Computed values

## aqueous-phase reaction in which peroxyacetic acid oxidizes the Ge-Ge bond of the germanium model cluster GeH2F-GeH3, 3 further explicit waters, etchant at 1 mol/L, multistep oxidation
ωB97M-V/SMD//B3LYP-D4 results
remark: this method missed its lab check; probably too high, as this functional overestimates saddles with a long O-O bond
electronic energy of the second transition state relative to the separated reactants (Ge-O forms, Ge-Ge breaks, O-O breaks and 2 H transfers): 75.8 kJ/mol